Computed values

The (100) facet of YPd₃Au₄ (space group Immm) (7.9 Å film) was studied in PBEsol, where its work function equals 4.55 eV. Within r2SCAN, Ba₇Ca (space group Fm3̄m) is found to have a density of states within about 0.4 eV of the Fermi level of 1.693 states/eV per atom. The (111) surface of Ni6In2C (space group Fm-3m) (8.6 Å film) was studied in r2SCAN+rVV10, where its surface energy equals 1.73 J/m². The (100) surface of KTlS (space group P21/m) (16.7 Å film) was studied in r2SCAN, where its surface energy equals 0.20 J/m². Within PBEsol+DMFT, TaPd (space group P4/mmm) is found to have a largest lasting moment of a d shell in the paramagnet of 0.026 μB, a largest instantaneous moment of a d shell of 0.821 μB and a mass enhancement of the quasiparticles of 1.011. ZrSnS₄ (space group C2/m) was studied in HISS, where its computed smallest direct gap equals 2.468 eV. The (110) facet of Ti₄CO (space group I4₁md) (7.4 Å film) was studied in r2SCAN+D3(BJ), where its density of states within about 0.2 eV of the Fermi level equals 1.116 states/eV per atom. Sr2ScBiO6 (space group P21/c) was studied in PBEsol, where its shear modulus (Hill average) equals 73.87 GPa, its Young's modulus (Hill average) equals 187.9 GPa, its Poisson's ratio (Hill average) equals 0.272, its longitudinal speed of sound in a polycrystal equals 6.080 km/s and its transverse speed of sound in a polycrystal equals 3.403 km/s. Within PBEsol, OsSbTe (space group P2₁/c) is found to have a volume of 22.0 Å³ per atom. The (001) surface of Ba2VS4 (space group I4/mmm) (15.6 Å film) was studied in PBEsol, where its work function equals 3.70 eV. Within r2SCAN+SOC, SnSb3 (space group Pmm2) is found to have a density of states within about 0.4 eV of the Fermi level of 0.411 states/eV per atom. A neutral Fe vacancy in NaFeGe2O6 (space group C2/c) (40-atom cell) was studied in r2SCAN+rVV10 (remark: not the ground state), where its net spin moment of the cell equals 12 μB and its largest spin moment on one atom equals 3.886 μB.